Calculated properties

When an N dangling bond (backed by two Si and one Al) near the interface of Si3N4 on the polar faces of Al0.25Ga0.75N (1.1 Å into the amorphous Si3N4 from interface 1, the metal face, (0001), of Al0.25Ga0.75N against Si3N4) is calculated with HSE06 (remark: one site in one model; the carrier is trapped on other atoms nearby; this method missed its lab check), the Franck–Condon (vertical) charge transition level, 0 → -1, above the Al0.25Ga0.75N valence band edge is 1.98 eV, the energy gained by relaxing the defect in charge state -1 from the geometry of charge state 0 is 0.75 eV, the Franck–Condon (vertical) charge transition level, -1 → 0, above the Al0.25Ga0.75N valence band edge is 0.70 eV, the energy gained by relaxing the defect in charge state 0 from the geometry of charge state -1 is 0.53 eV and the ΔQ (0/-1) is 1.3 amu^½ Å.
When V_O near the Al2O3/Al0.25Ga0.75N(0001) interface (interface 2, Al0.25Ga0.75N (000-1) (N face)/amorphous Al2O3, d = 1.1 Å into the Al2O3, site bonded to 3 Al atoms) is calculated with HSE06 (remark: one site in one model; one charge is only metastable; the glass itself may hold the carrier; the defect moves or rebonds away from this site; this method missed its lab check), the Franck–Condon (vertical) charge transition level, -1 → 0, above the Al0.25Ga0.75N valence band edge is 3.26 eV, the energy gained by relaxing the defect in charge state 0 from the geometry of charge state -1 is 0.73 eV and the ΔQ (0/-1) is 2.5 amu^½ Å.